First-principles data

Task: estimate the r2SCAN+rVV10 result for KZnPuS3 (Cmcm).
Answer: energy above the hull (EAH) 33 meV/atom, energy of cohesion 4.20 eV/atom, calculated density 4.93 g/cm³ and energy of formation including the spin-orbit interaction -1.591 eV/atom